## gamma''-NbNi3
DFT (r2SCAN) results
bulk modulus: 230 GPa

## LiNbCo2H6 (Fm-3m)
DFT (r2SCAN) results
bulk modulus: 153 GPa

## TaRe (Fd-3m)
DFT (r2SCAN) results
bulk modulus: 296 GPa

## CdInPt4Tm2 (No. 123)
DFT-PBE results
bulk modulus: 126 GPa